| formula | space group | system | functional | remark | E_surf [J/m2] |
|---|---|---|---|---|---|
| RhCu5 | P4/mmm | (101) facet, 10.0 Å thick | optPBE-vdW | doubtful: it includes the strain energy of another functional's geometry | 1.6 |
| TiW | Cmme | (110) facet, 6.4 Å thick | DFT-r2SCAN | - | 2.9 |
| V2NbTa2C5 | I4/mmm | (110) facet, 8.7 Å thick | PET-OMat-S (machine-learned potential) | - | 1.0 |
| FeCo3Pd2 | P-3m1 | (11-20) facet, 7.8 Å thick | EAM (force field) | - | 1.9 |
| Ni6In2SnSb | P-6m2 | (11-20) facet, 6.2 Å thick | PET-OMat-S (machine-learned potential) | - | 1.1 |
| Sr2ZnO3 | C2/c | (001) facet, 5.9 Å thick | DFT-PBEsol | - | 1.1 |
| Au4Sn2Bi3 | C2/m | (110) facet, 7.9 Å thick | DFT-r2SCAN | - | 0.4 |
| Cu2NiAsS4 | I-42m | (100) surface, 7.8 Å film | DFT-HSE06 | doubtful: it includes the strain energy of another functional's geometry | 0.3 |
| Pt2Al | Pnma | (100) facet, 5.4 Å thick | DFT-HSE06 | doubtful: it includes the strain energy of another functional's geometry | 1.9 |
| Au5Cu6Zn | Immm | (001) facet, 17.7 Å thick | DFT-PBEsol | - | 1.4 |
| Nb2WMo | F-43m | (110) facet, 6.8 Å thick | DFT (LDA) | doubtful: it includes the strain energy of another functional's geometry | 3.1 |
| MgSc2Hf | R-3m | (10-10) facet, 3.7 Å thick | DFT-PBEsol | doubtful: a label or description may not fit the structure that was computed | 1.3 |
| PtPd2Cu | Cmcm | (001) surface, 9.6 Å film | r2SCAN-L | doubtful: it includes the strain energy of another functional's geometry | 1.6 |
| Rb2TeCl2Br4 | I4/m | (101) facet, 6.1 Å thick | rev-vdW-DF2 | doubtful: it includes the strain energy of another functional's geometry | 0.1 |
| MgNiSi | Pnma | (010) facet, 7.9 Å thick | DFT-r2SCAN | - | 1.5 |
| Mg2Cd3S5 | R-3m | (11-20) facet, 5.6 Å thick | r2SCAN+D4 | - | 1.1 |